Simulation summary

## Ti$_{2}$NbAl$_{3}$ (space group P-3m1, trigonal)
optB88-vdW results
remark: doubtful: it includes the strain energy of another functional's geometry
ΔH$_{f}$: -0.25 eV/atom

## Y$_{3}$CoTe (space group P2$_{1}$/m, monoclinic)
HSE06 hybrid DFT results
remark: doubtful: it includes the strain energy of another functional's geometry
ΔH$_{f}$: -0.60 eV/atom

## MgRh$_{2}$Si (space group Fm-3m, cubic)
DFT-LDA results
remark: doubtful: it includes the strain energy of another functional's geometry
ΔH$_{f}$: -0.79 eV/atom

## SnGeS$_{3}$ (space group P2$_{1}$/c, monoclinic)
PET-MAD-S 1.6 (machine-learned potential) results
remark: doubtful: it includes the strain energy of another functional's geometry
ΔH$_{f}$: -0.47 eV/atom

## Y$_{6}$Ga$_{2}$Se$_{9}$S$_{3}$ (space group P1, triclinic)
HSE06 hybrid DFT results
ΔH$_{f}$: -1.83 eV/atom

## Zr$_{2}$Ti$_{3}$Ni$_{2}$ (space group C2/m, monoclinic)
r2SCAN meta-GGA results
ΔH$_{f}$: -0.22 eV/atom

## Sc$_{2}$Hf$_{5}$ZrN$_{8}$ (space group I4/mmm, tetragonal)
r2SCAN meta-GGA results
ΔH$_{f}$: -2.09 eV/atom

## TiRu$_{5}$Si$_{4}$ (space group P4/mmm, tetragonal)
r2SCAN meta-GGA results
ΔH$_{f}$: -0.70 eV/atom